Calculated properties

Calculations on Ni₃P₂S₈ in #164 with r2SCAN+rVV10 yield a Bader volume averaged over Ni sites of 12.2 Å^3, a Bader volume averaged over P sites of 10.3 Å^3 and a Bader volume averaged over S sites of 25.7 Å^3.
Calculations on ordered Cd₀.₇₅Zn₀.₂₅O in #31 with DFT-r2SCAN yield a Bader volume averaged over Cd sites of 17.2 Å^3, a Bader volume averaged over Zn sites of 11.0 Å^3 and a Bader volume averaged over O sites of 14.3 Å^3.
Calculations on Cu₃O₂(BO₃) in #14 with DFT-r2SCAN yield a Bader volume averaged over Cu sites of 9.4 Å^3, a Bader volume averaged over B sites of 1.6 Å^3 and a Bader volume averaged over O sites of 12.1 Å^3.
With DFT-r2SCAN, we obtain for ordered MnCo₂Ga₀.₅Al₀.₅ in #123 a Bader volume averaged over Mn sites of 10.4 Å^3, a Bader volume averaged over Co sites of 13.4 Å^3, a Bader volume averaged over Ga sites of 11.6 Å^3 and a Bader volume averaged over Al sites of 5.3 Å^3.
Calculations on NbAs in I41md with DFT-r2SCAN yield a Bader volume averaged over Nb sites of 15.1 Å^3 and a Bader volume averaged over As sites of 20.1 Å^3.
Calculations on Y₂CuSe in #63 with DFT-r2SCAN yield a Bader volume averaged over Y sites of 17.1 Å^3, a Bader volume averaged over Cu sites of 27.2 Å^3 and a Bader volume averaged over Se sites of 30.8 Å^3.
Calculations on MgRh₁₄Cu in #123 with DFT-r2SCAN yield a Bader volume averaged over Mg sites of 4.8 Å^3, a Bader volume averaged over Rh sites of 14.6 Å^3 and a Bader volume averaged over Cu sites of 10.7 Å^3.
With DFT-r2SCAN, we obtain for IrAuSn₂ in #164 a Bader volume averaged over Ir sites of 21.9 Å^3, a Bader volume averaged over Au sites of 23.4 Å^3 and a Bader volume averaged over Sn sites of 19.3 Å^3.
Calculations on ScMg3Au12 in P4/mmm with DFT-r2SCAN yield a Bader volume averaged over Sc sites of 10.2 Å^3, a Bader volume averaged over Mg sites of 5.7 Å^3 and a Bader volume averaged over Au sites of 21.1 Å^3.
With DFT-r2SCAN, we obtain for Y₂PtAl₃ in #194 a Bader volume averaged over Y sites of 16.2 Å^3, a Bader volume averaged over Pt sites of 34.1 Å^3 and a Bader volume averaged over Al sites of 16.4 Å^3.
Calculations on MgZr₅Ir₆ in #71 with DFT-r2SCAN yield a Bader volume averaged over Mg sites of 5.1 Å^3, a Bader volume averaged over Zr sites of 12.4 Å^3 and a Bader volume averaged over Ir sites of 23.3 Å^3.
With r2SCAN+rVV10, we obtain for HgTl₂S in #160 a Bader volume averaged over Hg sites of 34.8 Å^3, a Bader volume averaged over Tl sites of 28.8 Å^3 and a Bader volume averaged over S sites of 26.3 Å^3.
Calculations on CsBaHgF₆ in #74 with DFT-r2SCAN yield a Bader volume averaged over Cs sites of 38.6 Å^3, a Bader volume averaged over Ba sites of 25.0 Å^3, a Bader volume averaged over Hg sites of 16.7 Å^3 and a Bader volume averaged over F sites of 17.4 Å^3.
With r2SCAN+rVV10, we obtain for C₆H₈FeN₄O₃ in #2 a Bader volume averaged over Fe sites of 11.3 Å^3, a Bader volume averaged over C sites of 9.9 Å^3, a Bader volume averaged over O sites of 17.0 Å^3, a Bader volume averaged over N sites of 12.0 Å^3 and a Bader volume averaged over H sites of 6.1 Å^3.
With r2SCAN+U, we obtain for Li₂W(PO₄)₂ in #14 a Bader volume averaged over Li sites of 3.0 Å^3, a Bader volume averaged over W sites of 11.6 Å^3, a Bader volume averaged over P sites of 2.8 Å^3 and a Bader volume averaged over O sites of 15.7 Å^3.
Calculations on TaHS in #164 with r2SCAN+rVV10 yield a Bader volume averaged over Ta sites of 13.7 Å^3, a Bader volume averaged over H sites of 4.5 Å^3 and a Bader volume averaged over S sites of 22.3 Å^3.